Computed values

r²SCAN on r²SCAN+rVV10 geometries predicts that intact adsorbed CF3COOH on Ru(0001) with one hcp-bound O atom per four top-layer Ru atoms (2×2 periodicity) (coverage 0.99 per nm²) has a work function with the adsorbate of 5.25 eV.